{"compound": "rhombohedral RbLaO₂(101̄4) on top of half-Heusler YPtSb(110)", "method": "r2SCAN+rVV10 with HSE06 band edges", "E_v(RbLaO₂) - E_v(YPtSb) [eV]": -3.76, "E_c(RbLaO₂) - E_c(YPtSb) [eV]": 0.340}
{"compound": "hexagonal NbSe₂(0001)/tetragonal Nb₄O₅(201) interface", "method": "r2SCAN+rVV10", "separation work [J m-2]": 1.52, "shortest interfacial contact distance [Å]": 2.59, "work function difference (NbSe₂ minus Nb₄O₅) [eV]": 2.07}
{"compound": "PtTe₂/1L WSe₂ contact", "method": "r2SCAN+rVV10 with HSE06 band edges", "remark": "this method failed a lab check: a barrier's change between two contacts, against spectra", "E_c − E_F at the interface [eV]": 0.878, "E_F − E_v at the interface [eV]": 0.871}
{"compound": "Zn/InAs(110)", "method": "r2SCAN with HSE06 band edges", "remark": "this method failed a lab check: a barrier's change between two contacts on one III–V crystal; this method failed a lab check: a barrier's change between two nitrides or other such compounds on Si or Ge", "E_c − E_F at the interface [eV]": -0.238, "E_F − E_v at the interface [eV]": 0.487}